1. bare Co(0001), surface Co atom (bonded to 9 Co, and to 2 C and Co of the adsorbate; 0.2 Å above the adsorbate-free surface's top heavy atom; one of 2 alike) beside intact adsorbed CoCp2, coverage 1.19 per nm²: PBEsol ΔSCF on r2SCAN+rVV10 geometries (remark: its lab check passed, but had no case like this; partly dissociated, with a bond stretched by over 18%; its calibration, in a metal, may not carry over; at best metastable, as a reacted form is lower; about the mean of a spin-split line) BE(Co 2p3/2) relative to the Fermi edge with single-line experimental calibration 778.20 eV